First-principles data

According to r2SCAN meta-GGA, SrPd5Ge2 (Immm) (+1.2% (001) biaxial strain) has a maximum first-shell bond length around strontium of 4.028 angstrom and a strain component in the direction normal to (001) of -1.264 %.